## Ruddlesden-Popper phase Ba₄Hf₃O₁₀, relaxed to zero stress, I4/mmm symmetry
r²SCAN+rVV10 results
remark: not checked against measurements
effective number of neighbours coordinating hafnium: 6
maximum displacement d_max of Hf from its ideal site: 0.03 Å
maximum displacement d_max of O from its ideal site: 0.03 Å

## antipolar orthorhombic (Pbca) Hf0.25Zr0.75O2, stress-free, one quasi-random Zr24Hf8O64 cell
r²SCAN+rVV10 results
effective number of nearest neighbors of Hf: 6.9
average first-shell bond length of Hf: 2.137 Å
effective number of nearest neighbors of Zr: 6.8
average first-shell bond length of Zr: 2.149 Å
effective number of nearest neighbors of O: 3.5
average first-shell bond length of O: 2.144 Å

## HfO₂ in the antipolar orthorhombic phase, space group Pbca (No. 61), polar-phase (011) in-plane lattice, ε∥ = 0%, this phase in its lowest-energy epitaxial orientation
r²SCAN+rVV10 results
effective number of nearest neighbors of Hf: 6.9
average first-shell bond length of Hf: 2.136 Å
effective number of nearest neighbors of O: 3.5
average first-shell bond length of O: 2.134 Å

## layered perovskite Sr₂TiO₄ (Ruddlesden-Popper type) with Hf occupying 1 of the Ti sites in every 4 formula units, relaxed to zero stress, P4/m symmetry
r²SCAN+rVV10 results
remark: not checked against measurements
effective number of neighbours coordinating hafnium: 6
maximum displacement d_max of Hf from its ideal site: 0.00 Å
average bond length dav of Ti: 1.957 Å
shortest Ti bond length: 1.919 Å
effective number of neighbours coordinating titanium: 6
maximum displacement d_max of Ti from its ideal site: 0.00 Å

## CaHfO₃ perovskite, epitaxial (110) film, in-plane biaxial strain of +2%, orthorhombic Pnma
r²SCAN+rVV10 results
remark: not checked against measurements
effective number of neighbours coordinating hafnium: 6
maximum displacement d_max of Hf from its ideal site: 0.00 Å
maximum displacement d_max of O from its ideal site: 0.61 Å

## perovskite SrHfO₃ with 1 Mg substituting for Hf and 1 O vacancy per 8 formula units, most stable of the configurations tested, unstressed, P1 space group
r²SCAN+rVV10 results
remark: not checked against measurements
effective number of neighbours coordinating hafnium: 5.8
maximum displacement d_max of Hf from its ideal site: 0.17 Å
average bond length dav of Mg: 2.027 Å
shortest Mg bond length: 1.952 Å
effective number of neighbours coordinating magnesium: 4.9
maximum displacement d_max of Mg from its ideal site: 0.12 Å

## polar o-phase (Pca21) Hf₀.₅Zr₀.₅O₂ containing uncompensated O vacancies at a site concentration of 3.12%, (111) film, in-plane biaxial strain -2%, a single quasi-random Hf₁₆Zr₁₆O₆₂ configuration
r²SCAN+rVV10 results
effective number of nearest neighbors of Hf: 6.7
average first-shell bond length of Hf: 2.118 Å
effective number of nearest neighbors of Zr: 6.4
average first-shell bond length of Zr: 2.126 Å
effective number of nearest neighbors of O: 3.4
average first-shell bond length of O: 2.120 Å

## Y-doped SrHfO₃ perovskite with 1 Y on Hf sites and 1 interstitial hydrogen per 8 f.u., most stable of the configurations tested, unstressed, P1 space group
r²SCAN+rVV10 results
remark: not checked against measurements
effective number of neighbours coordinating hafnium: 5.9
maximum displacement d_max of Hf from its ideal site: 0.09 Å
average bond length dav of Y: 2.215 Å
shortest Y bond length: 2.185 Å
effective number of neighbours coordinating yttrium: 5.9
maximum displacement d_max of Y from its ideal site: 0.02 Å

## Hf₀.₅Zr₀.₅O₂ in the antipolar orthorhombic phase, space group Pbca (No. 61), epitaxially strained to the (111) plane of the polar phase at +2% biaxial strain, in its own lowest-energy orientation, single Hf₁₆Zr₁₆O₆₄ SQS
r²SCAN+rVV10 results
effective number of nearest neighbors of Hf: 6.8
average first-shell bond length of Hf: 2.151 Å
effective number of nearest neighbors of Zr: 6.8
average first-shell bond length of Zr: 2.163 Å
effective number of nearest neighbors of O: 3.4
average first-shell bond length of O: 2.155 Å

## polar orthorhombic (Pca21) HfO2 with N on 6.25% of the anion sites and compensating vacancies on 3.12% of the O sites, stress-free, Hf32O58N4 cell
r²SCAN+rVV10 results
effective number of nearest neighbors of Hf: 6.6
average first-shell bond length of Hf: 2.132 Å
effective number of nearest neighbors of O: 3.4
average first-shell bond length of O: 2.130 Å
effective number of nearest neighbors of N: 3.7
average first-shell bond length of N: 2.159 Å

## Al-doped SrHfO₃ perovskite with 1 Al on Hf sites and 1 interstitial hydrogen per 8 f.u., most stable of the configurations tested, unstressed, P1 space group
r²SCAN+rVV10 results
remark: not checked against measurements
effective number of neighbours coordinating hafnium: 5.9
maximum displacement d_max of Hf from its ideal site: 0.09 Å
average bond length dav of Al: 1.957 Å
shortest Al bond length: 1.921 Å
effective number of neighbours coordinating aluminum: 6
maximum displacement d_max of Al from its ideal site: 0.03 Å

## polar o-phase (Pca21) Hf₀.₅Zr₀.₅O₂ containing uncompensated O vacancies at a site concentration of 1.56%, (001) film, in-plane biaxial strain 0%, a single quasi-random Hf₁₆Zr₁₆O₆₃ configuration
r²SCAN+rVV10 results
effective number of nearest neighbors of Hf: 6.8
average first-shell bond length of Hf: 2.133 Å
effective number of nearest neighbors of Zr: 6.5
average first-shell bond length of Zr: 2.143 Å
effective number of nearest neighbors of O: 3.4
average first-shell bond length of O: 2.136 Å

## non-polar orthorhombic (Pbcn) Hf0.75Zr0.25O2 with uncompensated vacancies on 1.56% of the O sites, 0 GPa, Hf₂₄Zr₈O₆₃ quasirandom supercell, single configuration
r²SCAN+rVV10 results
effective number of nearest neighbors of Hf: 5.8
average first-shell bond length of Hf: 2.080 Å
effective number of nearest neighbors of Zr: 5.4
average first-shell bond length of Zr: 2.097 Å
effective number of nearest neighbors of O: 2.9
average first-shell bond length of O: 2.084 Å

## perovskite SrTiO₃:Hf (1 Hf_Ti per 4 f.u.), (001) layer biaxially strained by -1%, P4 space group
r²SCAN+rVV10 results
remark: not checked against measurements; functionals give different space groups; for one orientation of the dopants
effective number of neighbours coordinating hafnium: 6
maximum displacement d_max of Hf from its ideal site: 0.02 Å
average bond length dav of Ti: 1.947 Å
shortest Ti bond length: 1.855 Å
effective number of neighbours coordinating titanium: 5.8
maximum displacement d_max of Ti from its ideal site: 0.13 Å

## wurtzite Al₀.₇₅Sc₀.₂₅N co-doped with Zn (2.08% of cation sites) and Hf (2.08% of cation sites), 0 GPa, Al₃₄Sc₁₂HfZnN₄₈ quasirandom supercell, single configuration
r²SCAN+rVV10 results
effective number of nearest neighbors of Hf: 4.0
average first-shell bond length of Hf: 2.053 Å
effective number of nearest neighbors of N: 3.8
average first-shell bond length of N: 1.934 Å